DFT results

TS2 (Al(OH)F(H$_{2}$O)-NHAl(OH)$_{2}$(H$_{2}$O) + HCl, Al–N cleavage, AlN cluster model, aq.) (3 further explicit waters, etchant at 1 mol/L, its parts already together, a path on which the metal first binds the new group; at this point: Al-N breaks and H transfer) was studied in B3LYP-D4/C-PCM, where its d(Al–N) for the bond to the leaving group equals 3.442 angstrom and its modulus of the imaginary frequency ω$_{i}$ equals 67 1/cm.